Computed values

| Formula | Symmetry | Functional | Absorption cross section per unit volume of a small sphere in water from 400 to 700 nm [μm²/μm³] | Absorption cross section per unit volume of a small sphere in water from 700 to 1350 nm [μm²/μm³] |
|---|---|---|---|---|
| Sr2IrAuN | P4/mmm | r2SCAN | 25 | 8.3 |